First-principles data

We ran r2SCAN ΔSCF on r2SCAN+rVV10 geometries on an N atom (in NH2; bonded to 2 H, and to 2 Ir of the surface; one of 2 alike) of the adsorbed product of the step N2H4 → NH2* + NH2* (N2H4 dissociates at its N-N bond) on pristine iridium (111) substrate (coverage 0.98 per nm²) (remark: not checked against measurements; the product may have lower forms) and found that its vacuum-referenced N 1s binding-energy shift (work function of the adsorbate-free surface added) vs. gas-phase N2H4 (N bonded to 2 H and N) is -1.80 eV, its initial-state contribution to the N 1s core-level shift relative to N bonded to 2 H and N in gas-phase N2H4 (work function of the adsorbate-free surface added) is 2.64 eV and its screening contribution to the N 1s binding energy shift with respect to N bound to 2 H and N in gaseous N2H4 (adsorbate-free surface work function added) is -4.44 eV.
When interstitial W in α-Al2O3 (R-3c) (in its lowest form at each charge) is calculated with r2SCAN (remark: the supercell may bias an open shell's anisotropy; not checked against measurements), the lowest eigenvalue of the elastic dipole tensor in charge state +2, with the Fermi level at the VBM (positive for lattice expansion) is 28.1 eV, the intermediate principal component of the defect elastic dipole in charge state +2, Fermi energy at the valence-band maximum, positive for a defect that expands the host is 28.1 eV and the maximum principal elastic dipole, charge +2, E_F − E_VBM = 0 (positive for expansion) is 46.9 eV.